DFT results

| compound | space group | system | method | remark | result |
|---|---|---|---|---|---|
| rhombohedral BaZrO<sub>3</sub> (barium zirconium oxide) | R-3c | (11-20) facet, 8.9 Å thick | HSE06 | - | valence band maximum below the vacuum level 6.8 eV |
| MnHfF6 | Fm-3m | neutral F vacancy, 32-atom cell | r²SCAN | - | average displacement of first-nearest-neighbor atoms away from the defect site -0.144 Å; largest displacement of a host atom 0.261 Å |
| orthorhombic intermetallic Hf<sub>2</sub>IrPd | Cmcm | - | r²SCAN | - | a 3.498 Å; b 19.37 Å; cell parameter along the c axis 4.319 Å; density 14.88 g/cm^3; mean nearest-neighbour distance 2.682 Å; minimum atomic pair distance r<sub>min</sub> 2.644 Å |
| tetragonal intermetallic Ir<sub>5</sub>ZnAl<sub>4</sub> | P4/mmm | Ge<sub>Al</sub> center (8-fold site), 1 of 16 replaced | PBEsol | - | energy of substitution 2.2 eV |
| trigonal HfTiP (hafnium titanium phosphide) | P31m | - | HSE06 | - | electronic DOS in a window of about ±0.4 eV centered on the Fermi energy 0.609 states/eV per atom |
| AuPb3 | I-42m | (100) surface, 9.0 Å film | HSE12s | - | electron work function 3.9 eV |
| InAl2N2P | Cm | neutral N vacancy (site 3 of 4), 36-atom cell | PBEsol | - | calculated largest energy gap near the Fermi level 0.394 eV; calculated HOMO-LUMO energy gap ΔE<sub>HL</sub> 0.000 eV |
| hexagonal intermetallic HfCu<sub>2</sub> | P6/mmm | (11-20) facet, 12.7 Å thick | optB88-vdW | - | electronic DOS in a window of about ±0.2 eV centered on the Fermi energy 0.682 states/eV per atom |
| orthorhombic AgHgSI | P2<sub>1</sub>2<sub>1</sub>2<sub>1</sub> | (010) facet, 7.6 Å thick | PET-OMat-S (machine-learned potential) | - | surface energy per unit area 0.1 J/m2 |
| monoclinic Ru<sub>4</sub>Pd<sub>2</sub>Ni<sub>2</sub>Si<sub>5</sub>Ge<sub>3</sub> | Cm | - | PBEsol | - | electronic DOS in a window of about ±0.4 eV centered on the Fermi energy 0.344 states/eV per atom; energy of mixing ΔE<sub>mix</sub> (reference states: Ru<sub>2</sub>PdNiGe<sub>4</sub> and Ru<sub>2</sub>PdNiSi<sub>4</sub>, both in space group Pm) 11.48 meV/atom |
| tetragonal EuFCl | P4/nmm | Se<sub>Cl</sub> center, 1 of 8 replaced | PBEsol | - | a 4.023 Å; cell parameter along the c axis 6.917 Å; mean dopant–neighbour distance over the 13 closest atoms 3.238 Å; relative variation of the volume per atom 0.248 % |
| hexagonal TiNi<sub>6</sub>Ge<sub>6</sub> (titanium nickel germanide) | P6/mmm | - | PBEsol | - | bulk modulus B<sub>0</sub> 172 GPa |
| Co2AsTe2 | - | Al substituting for As in a sheet, 1 in 7 | HSE06 | doubtful | electron work function 5.2 eV |
| Zr₄AuN₃ | P6₃/mmc | substitutional S on the N site (SN) (site 2 of 2), 1 in 18 | HSE06 | - | electronic DOS in a window of about ±0.4 eV centered on the Fermi energy 0.320 states/eV per atom |
| monoclinic CsZnAs (cesium zinc arsenide) | C2/m | (010) facet, 6.3 Å thick | TM | - | E<sub>vac</sub> − E<sub>CBM</sub> 2.7 eV |
| monoclinic intermetallic Zr<sub>5</sub>TaRu<sub>8</sub>Al<sub>2</sub> | P2/m | - | PET-OMat-S (machine-learned potential) | - | modulus of rigidity (Hill average) 88.96 GPa; Young's modulus (Voigt–Reuss–Hill average) 230.8 GPa; maximum phonon frequency at Γ (simulation cell) 309.2 cm-1; Poisson's ratio from the Hill-averaged bulk and shear moduli 0.297; v<sub>L</sub> (polycrystal) 5.692 km s⁻¹; shear sound speed (polycrystalline) 3.057 km s⁻¹ |
| Ba2La4As3N2 | I4/mmm | neutral La vacancy, 33-atom cell | r²SCAN | - | electronic DOS in a window of about ±0.4 eV centered on the Fermi energy 0.037 states/eV per atom |
| tetragonal FeRhSe<sub>2</sub> (iron rhodium selenide) | P-4m2 | sheet, number of layers: 3 | HSE06+D3(BJ) | - | electronic DOS in a window of about ±0.2 eV centered on the Fermi energy 0.298 states/eV per atom |
| hexagonal CaCo<sub>3</sub>B<sub>2</sub> (calcium cobalt boride) | P6/mmm | - | r²SCAN | - | a 5.167 Å; cell parameter along the c axis 2.740 Å |
| monoclinic Ti<sub>2</sub>Ta<sub>2</sub>C<sub>3</sub> (titanium tantalum carbide) | C2/m | (001) facet, 5.2 Å thick | PBEsol+DMFT | - | largest persistent d-electron local moment in the paramagnet 0.158 Bohr magnetons; largest instantaneous d-shell magnetic moment 1.538 Bohr magnetons; quasiparticle mass enhancement 1.110 |
| tetragonal Fe<sub>7</sub>Si (iron silicide) | I4/mmm | (100) facet, 7.9 Å thick | PBEsol | - | surface energy per unit area 2.7 J/m2 |
| MnFe2ZnN | P4/mmm | Ni substituting for Fe, 1 in 12 | PBEsol+DMFT | - | largest persistent d-electron local moment in the paramagnet 1.958 Bohr magnetons; largest instantaneous d-shell magnetic moment 2.629 Bohr magnetons |
| RbMnAs | P4/nmm | neutral As vacancy, 24-atom cell | HSE06 | doubtful: this method may have relaxed the cell to another structure than the given one | electronic DOS in a window of about ±0.4 eV centered on the Fermi energy 0.200 states/eV per atom; DOS spin polarization near E<sub>F</sub> -3.14 %; total spin magnetic moment of the cell 1.639 Bohr magnetons; maximum spin magnetic moment on a single atom 4.292 Bohr magnetons |
| monoclinic intermetallic Ir<sub>16</sub>NiPt | C2/m | - | SOGGA | doubtful: it includes the strain energy of another functional's geometry | energy of mixing ΔE<sub>mix</sub> (reference states: Ir<sub>8</sub>Pt and Ir<sub>8</sub>Ni, both in space group I4/mmm) 0.363 meV/atom |